Simulation summary

Mg$_2$NiGa$_6$ intermetallic in C2/m, no. 12 | DFT-r2SCAN | density of electronic states at ε$_F$ 0.32 per eV per atom
alpha-MgPd$_3$ in I4/mmm, no. 139 | DFT-r2SCAN (remark: metallic, and in good metals electrons carry most of the heat) | electronic thermal conductivity LσT at 300 K (Wiedemann–Franz) 42 W/(m K) | K/G 3.34 | v$_l$ 4.63 km/s | shear wave velocity 2.14 km/s | v$_m$ 2.41 km/s | T$_D$ 290 K | minimum lattice thermal conductivity κ$_{min}$ 0.81 W/(m K)
K2Cu2PuSe4 in C2/m | r2SCAN+rVV10 | formation enthalpy -1.2 eV/atom
LaNiPdGe2 in I-4m2 | DFT-r2SCAN | partial DOS of La 5d states at E$_F$ per eV and La atom 0.76 | partial DOS of La 4f states at E$_F$ per eV and La atom 0.075 | partial DOS of Ni 3d states at E$_F$ per eV and Ni atom 0.96 | partial DOS of Pd 4d states at E$_F$ per eV and Pd atom 0.35 | partial DOS of Ge 4s states at E$_F$ per eV and Ge atom 0.046 | partial DOS of Ge 4p states at E$_F$ per eV and Ge atom 0.39